When hexagonal Zr12C6AsP2Se3 (P-62m) is calculated with BEEF-vdW, the density of states N(E) averaged over approximately EF ± 0.4 eV is 0.379 states/eV per atom. We ran TM on a neutral Ru-on-Sc antisite (next to 4 Ir and 4 Ru) in Sc3Ru2Ir (P4/mmm) (24-atom cell) and found that its density of states N(E) averaged over approximately EF ± 0.4 eV is 0.632 states/eV per atom. When magnesium substituting for zinc (9-fold site) in monoclinic Y3Zn4Al7 (C2/m) (sublattice concentration 1/12) is calculated with r²SCAN, the density of states N(E) averaged over approximately EF ± 0.4 eV is 0.337 states/eV per atom. When a neutral aluminum vacancy defect in trigonal Ni2ZnAl2 (P-3m1) (30-atom simulation cell) is calculated with HSE, the density of states N(E) averaged over approximately EF ± 0.4 eV is 0.336 states/eV per atom. When a neutral arsenic vacancy defect (4-fold site) in tetragonal Ba2Ag4SbAs3 (P-4m2) (30-atom simulation cell) is calculated with r2SCAN+D3(BJ)-ATM (remark: doubtful: the average over energy may be far from the value at the Fermi level itself, and can even change the other way), the density of states N(E) averaged over approximately EF ± 0.4 eV is 0.279 states/eV per atom. We ran HSE06+D3(BJ) on arsenic substituting for sulfur (next to 2 Sn and 1 Ta) in monoclinic TaSn3S4Se4 (P2/m) (sublattice concentration 1/8) and found that its density of states N(E) averaged over approximately EF ± 0.4 eV is 0.099 states/eV per atom. When RuO2 (P42/mnm) is calculated with WC, the density of states N(E) averaged over approximately EF ± 0.4 eV is 0.686 states/eV per atom. When orthorhombic Mg5PbNb2Ir8 (Fmm2) (closely spaced dopants) is calculated with mBEEF (remark: doubtful: the average over energy may be far from the value at the Fermi level itself, and can even change the other way), the density of states N(E) averaged over approximately EF ± 0.4 eV is 0.363 states/eV per atom. We ran HSE on orthorhombic Ca3Zn (Cmcm) and found that its density of states N(E) averaged over approximately EF ± 0.4 eV is 0.821 states/eV per atom. When hafnium substituting for tantalum in tetragonal MgTaRh2 (P4/mmm) (sublattice concentration 1/8) is calculated with r²SCAN, the density of states N(E) averaged over approximately EF ± 0.4 eV is 0.679 states/eV per atom. When titanium substituting for hafnium in trigonal HfNb3V2N6 (P3m1) (sublattice concentration 1/4) is calculated with r²SCAN, the density of states N(E) averaged over approximately EF ± 0.4 eV is 0.319 states/eV per atom. We ran r²SCAN on Zn substituting for Co in TaRuCoPt (Pmmm) (1 in 8) and found that its density of states N(E) averaged over approximately EF ± 0.4 eV is 0.613 states/eV per atom. When hexagonal Nb4AlC2P (P-6m2) is calculated with r2SCAN+SOC, the density of states N(E) averaged over approximately EF ± 0.4 eV is 0.369 states/eV per atom. We ran GGA-PBEsol on palladium substituting for gold in trigonal Au2Zn3 (P-3m1) (sublattice concentration 1/18) and found that its density of states N(E) averaged over approximately EF ± 0.4 eV is 0.339 states/eV per atom. When a neutral aluminum interstitial in cubic VAl12 (Im-3) (52-atom simulation cell) is calculated with HSE, the density of states N(E) averaged over approximately EF ± 0.4 eV is 0.356 states/eV per atom. We ran r²SCAN on a neutral strontium vacancy defect in tetragonal Sr2CaPd3Sb4 (P-4m2) (30-atom simulation cell) and found that its density of states N(E) averaged over approximately EF ± 0.4 eV is 0.411 states/eV per atom. When titanium substituting for scandium in monoclinic ScTe2 (C2/m) (sublattice concentration 1/10) is calculated with GGA-PBEsol, the density of states N(E) averaged over approximately EF ± 0.4 eV is 0.347 states/eV per atom. We ran r²SCAN on vanadium substituting for titanium (site 1 of 3) in tetragonal HfTi3C2N2 (P4mm) (sublattice concentration 1/12) and found that its density of states N(E) averaged over approximately EF ± 0.4 eV is 0.277 states/eV per atom and its spin polarization near EF is 2.40 %. We ran GGA-PBEsol on monoclinic Y3Ir7Ni2 (C2/m) and found that its density of states N(E) averaged over approximately EF ± 0.4 eV is 0.812 states/eV per atom. We ran HISS on monoclinic Nb2TaMo5W (Cm) and found that its density of states N(E) averaged over approximately EF ± 0.4 eV is 0.402 states/eV per atom. When CaSc2Zn9 (C2/m) is calculated with GGA-PBEsol, the density of states N(E) averaged over approximately EF ± 0.4 eV is 0.591 states/eV per atom. We ran r²SCAN on a neutral vanadium vacancy defect (site 4 of 5) in monoclinic V11Ir (C2/m) (24-atom simulation cell) and found that its density of states N(E) averaged over approximately EF ± 0.4 eV is 1.236 states/eV per atom. When zinc substituting for indium (site 1 of 2) in orthorhombic Ti12In3Sn (Pmmm) (sublattice concentration 1/6) is calculated with HSE, the density of states N(E) averaged over approximately EF ± 0.4 eV is 0.969 states/eV per atom. When tetragonal YPd3Ga4 (P4/mmm) is calculated with HSE, the density of states N(E) averaged over approximately EF ± 0.4 eV is 0.396 states/eV per atom. When aluminum substituting for silicon in tetragonal Zr2Ti2GeSi (P4mm) (sublattice concentration 1/4) is calculated with GGA-PBEsol, the density of states N(E) averaged over approximately EF ± 0.4 eV is 0.882 states/eV per atom. We ran r2SCAN+rVV10+SOC on a neutral Pt vacancy (next to 2 Ag and 10 Pt) in Pt13Ag3 (P-6m2) (48-atom cell) and found that its density of states N(E) averaged over approximately EF ± 0.4 eV is 0.999 states/eV per atom. We ran GGA-PBEsol on Pb substituting for Ca in CaYSe2 (P4/mmm) (1 in 8) and found that its density of states N(E) averaged over approximately EF ± 0.4 eV is 0.300 states/eV per atom. When a neutral silicon interstitial in monoclinic Ge10SiC (Cm) (36-atom simulation cell) is calculated with HSE, the density of states N(E) averaged over approximately EF ± 0.4 eV is 0.023 states/eV per atom. When CaRh3Sn2 (P6mm) is calculated with HISS, the density of states N(E) averaged over approximately EF ± 0.4 eV is 0.330 states/eV per atom. We ran HSE on a neutral Al-on-Sc antisite in Sc2AuAl3 (R-3m) (24-atom cell) and found that its density of states N(E) averaged over approximately EF ± 0.4 eV is 0.497 states/eV per atom. We ran GGA-PBEsol on indium substituting for iridium (site 2 of 2) in tetragonal Zr2CrIr2CuAl2 (P-4m2) (sublattice concentration 1/8) and found that its density of states N(E) averaged over approximately EF ± 0.4 eV is 0.526 states/eV per atom, its spin polarization near EF is -29.74 %, its total magnetization of the cell is 6.038 μB and its max. atomic spin moment ms is 2.109 μB. When copper substituting for platinum in tetragonal Pt4Ag5 (I4/mmm) (sublattice concentration 1/12) is calculated with r2SCAN+SOC, the density of states N(E) averaged over approximately EF ± 0.4 eV is 0.540 states/eV per atom.